Calculated properties

1. SiCl₂CH₂CHCH₂_ads → SiClCH₂CHCH₂_ads + Cl_ads on silicon-terminated CoSi₂(111): RPBE//rev-vdW-DF2 (remark: not checked against measurements) reaction energy relative to isolated adsorbed species, without coadsorbate interactions 0.19 eV
2. amorphous InGaO_x (In/Ga = 1/1), O atom (bonded to 1 In and 3 Ga; 2.64 Å from the defect) at interstitial H (charge -1; as H on metal; nearest metals Ga at 1.7 Å, Ga at 2.2 Å, In at 2.3 Å, In at 2.9 Å and Ga at 3.1 Å): r2SCAN meta-GGA (remark: such values missed their lab check; a learned potential made the glass; usually not the lowest form at this charge; includes a lasting rearrangement of the glass) ¹⁷O quadrupole coupling C_Q (eQV_zz/h) 2.74 MHz, EFG tensor asymmetry 0.83